Simulation summary

Task: estimate the r²SCAN-L result for MgBe2P2 (P-3m1) (element: P).
Answer: mean shielding of ³¹P 727 ppm and spread of ³¹P's shielding between its sites 0 ppm

Q: What does r²SCAN give for Hf2ZrO (Cc)?
A: The volume is 17.4 Å³ per atom.

Task: estimate the r²SCAN result for ordered Hf0.5Ti0.5O2 (Pca21, orthorhombic).
Answer: density 7.42 g/cm³ and cohesive energy 7.29 eV/atom
In the lab, Hf0.5Ti0.5O2 (Pbcn) shows a density of 7.21 g/cm³.

Q: What does r²SCAN give for a BaHfTe3(101) slab (Pnma, orthorhombic)?
A: The surface energy is 0.32 J/m².

Q: What does HSE give for O7Se2Tb2 (P42/ncm, tetragonal) (remark: 4f levels left out)?
A: The calculated band gap is 4.62 eV.

Task: estimate the r²SCAN result for As3O6Sb (P21, monoclinic).
Answer: bulk modulus 15 GPa

Task: estimate the r²SCAN, from the optical spectrum result for InNa3Pt (P-6m2, hexagonal).
Answer: plasma energy of the free electrons 5.26 eV

Task: estimate the r²SCAN result for Li4CuZnSi2 (P-6m2).
Answer: ratio of the second-greatest to the greatest of the three principal plasma energies 1, share of sunlight that a flat surface absorbs 53 %, transmittance of daylight through a film 10 nm thick 49 %, plasmonic quality −ε1/ε2 at 633 nm 0.00, reflectance at 633 nm 31 % and contrast of the reflectance between polarisations at 633 nm 2 points

Task: estimate the r²SCAN result for the (221) surface of Cs2Hf2Ge3Ta2O16 (Cmm2).
Answer: surface energy 0.80 J/m²

Task: estimate the r²SCAN result for Ti3Nb2B2 (Cmmm).
Answer: shear modulus 68 GPa and Young's modulus 180 GPa

Task: estimate the r²SCAN result for vanadium difluoride (VF2) (Pbca, orthorhombic).
Answer: bulk modulus 99 GPa

Q: What does Boltzmann equation in r²SCAN give for Be4HgSe3Te (R3m, rhombohedral) (temperature: 300)?
A: The mean lattice thermal conductivity at 300 K by the Boltzmann equation in r2SCAN is 12.98 W/(m K), the lattice thermal conductivity in r2SCAN at 300 K in the worst direction is 3.51 W/(m K), the ratio of the lattice thermal conductivity in r2SCAN at 300 K in the best direction to that in the worst is 5, the mean width of the phonons, as a share of their frequency, in r2SCAN at 300 K is 0.8 % and the share of the lattice thermal conductivity that is tunnelling between modes at 300 K by the Boltzmann equation in r2SCAN is 0.62 %.

Q: What does phonons alone in r²SCAN, at 300 K give for CaSc4B4ON2 (P3m1)?
A: The mean free path of electrons at 300 K in r2SCAN, with any correction for spin-orbit coupling is 13.9 nm and the phonon-limited resistivity at 300 K in r2SCAN, with any correction for spin-orbit coupling is 23.38 μΩ cm.

Q: What does HSE give for erbium borate (ErBO3) (P-1, triclinic) (remark: 4f levels left out)?
A: The calculated band gap is 6.94 eV.

Task: estimate the isotropic Eliashberg theory in PBEsol result for Ti3Nb2C3N2 (R-3m).
Answer: superconducting temperature by isotropic Eliashberg theory 6.7 K

Q: What does r²SCAN+U give for a BiLu3Mo2O12(01-1) slab (P-1, triclinic)?
A: The surface energy is 0.75 J/m².